Computed values

formula  symmetry  case  theory  remark  result
lithium tungsten oxide (LiWO3)  R-3c  -  r2SCAN  -  density of states within about 0.4 eV of the Fermi level 0.280 states/eV per atom
CuSn4 intermetallic  Ccce  (110) face, 8.3 Å film  r2SCAN  doubtful: it includes the strain energy of another functional's geometry  surface energy 0.4 J/m²